First-principles data

DFT-HSE06 predicts that NaSbSe2 in R-3m, No. 166 has a computed band-gap energy of 1.16 eV. In experiments on NaSbSe2 (Fm-3m), the band gap is 1.3 eV (298 K, approximate).
DFT-r2SCAN predicts that Sc3Fe2Si3 in Cmcm has a site magnetic moment (max.) of 1.81 μ_B, a magnetic polarization J of 0.00 T, a Fermi-level spin polarization magnitude of 0.00 % and an energetic preference for ferromagnetism over the lowest-lying alternative ordering of -85 meV per magnetic atom.
DFT-r2SCAN predicts that Hf3NbMn8 in P3m1, No. 156 has an E_f of -0.16 eV atom⁻¹.
derived from HSE06, and from the study of doping limits (r2SCAN, against HSE06's band edges) gives In2S3 in I41/amd an energy difference between the n-type and p-type doping limits of 1.36 eV.
DFT-r2SCAN gives NbV15Si8O56 in R3, No. 146 a volume of 13.6 Å^3/atom.
DFT-r2SCAN gives a (11-3)-oriented Tb2Ir2Sn surface in C2/c, No. 15 a γ_surf of 1.31 J/m2.
DFT-r2SCAN gives a (010)-oriented Ti4V3Mn5 surface in Amm2, No. 38 a work function φ of 4.05 eV.
r2SCAN+rVV10 predicts that a (20-3)-oriented Eu2Zn2As3 surface in C2/m, No. 12 has a work function φ of 3.65 eV.
DFT-r2SCAN gives a (40-1)-oriented Lu2Co2P2N surface in C2/m, No. 12 a γ_surf of 1.04 J/m2.
DFT-r2SCAN gives La5Pb4 in Pnma, No. 62 a mean energy for a set of vacant lattice sites of 1.47 eV.
DFT-HSE06 gives LiAlS2 in Pna21, No. 33 a magnetization M of 0.00 μB/atom.
DFT-r2SCAN gives Zr7NbC8 in Fm-3m, No. 225 a G of 183 GPa and a modulus of elasticity of 438 GPa.
r2SCAN+rVV10 predicts that stannite Cu2HgGeTe4 in I-42m has a volume of 28.2 Å^3/atom.
r2SCAN+rVV10 gives MnRhBi3 in Cmmm, No. 65 a bulk modulus K of 47 GPa.
r2SCAN+rVV10 predicts that a neutral tellurium-site vacancy (V_Te) in Na3GeTe3 in P21/c, No. 14 has a vacancy-induced change in total magnetic moment of 0.00 μ_B.
DFT-r2SCAN predicts that TcCo2Al4 in R-3m, No. 166 has a computed band-gap energy of 0.00 eV.
DFT (LDA) gives the dilute limit of O doping in Nb3N in Pnma, No. 62 a heat of solution of oxygen on the nitrogen sublattice of -4.65 eV, a ΔH_sol(O on N site) at saturation of 0.08 eV and a misfit volume of substitutional oxygen on the nitrogen sublattice of -0.1 Å^3.
r2SCAN+rVV10 gives a (100)-oriented Hf7WN8 surface in Fm-3m, No. 225 a γ_surf of 1.91 J/m2.
r2SCAN+rVV10 predicts that a (210)-oriented MnP-type PtSi surface has a γ_surf of 1.62 J/m2.
the study of a defect (r2SCAN, against HSE06's band edges) gives a substitutional chromium impurity at the copper site (Cr_Cu) in Cu2HgGeSeS3 in Cm, No. 8 a ΔH_f of the defect at E_F = E_VBM + E_g/2 in its most favorable growth limit of 1.32 eV.
the study of adsorption in HSE06 (starting from r2SCAN's structures) gives the (0001) surface of hcp Hf in P63/mmc an E_ads(O) from HSE06 of -3.52 eV, an E_ads(S) from HSE06 of -3.51 eV and a ΔΔE_ads(O − S) from HSE06 hybrid DFT of -0.002 eV.
DFT-r2SCAN predicts that a (20-21)-oriented SrAg5 surface in P6/mmm, No. 191 has a work function φ of 3.38 eV.
r2SCAN+rVV10 predicts that a (103)-oriented MgAl2GeN4 surface in I-42m, No. 121 has a γ_surf of 2.79 J/m2.
r2SCAN+rVV10 gives Sc2(CN2)3 in R-3c, No. 167 a magnetization M of 0.00 μB/atom.
the study of a defect (r2SCAN, against HSE06's band edges) gives a substitutional cobalt impurity at the silicon site (Co_Si) in 6H-SiC in P63mc, No. 186 a ΔH_f of the defect at E_F = E_VBM + E_g/2 in its most favorable growth limit of 3.77 eV and a formation energy of the defect on its preferred site (Fermi level at midgap, most favourable chemical potentials) of 3.77 eV.
DFT-r2SCAN predicts that SrCu4As2 in R-3m has a theoretical density of 6.96 g cm⁻³, an energy above the convex hull of competing phases of 25 meV atom⁻¹, a cohesion energy of 3.71 eV atom⁻¹ and a D(E_F) of 0.21 per eV per atom.
r2SCAN+rVV10 gives Pb23Sn8VTe32 in Cm, No. 8 (remark: the magnetic order is undecided) a magnetization M of 0.05 μB/atom.
DFT-r2SCAN predicts that Ca3GaN3 in P63/m, No. 176 has a magnetization M of 0.00 μB/atom.
DFT-HSE06 predicts that Zn3BeTe4 in P-43m has a computed minimum direct energy gap of 2.81 eV.
DFT-r2SCAN predicts that Fe7PtN2 in P4/mmm, No. 123 has a magnetization M of 1.96 μB/atom.
DFT-r2SCAN predicts that AsSe2S in P1, No. 1 has an E_f of -0.06 eV atom⁻¹.
DFT-r2SCAN gives a (0001)-oriented hexagonal Nb5Si3 surface a work function φ of 3.61 eV.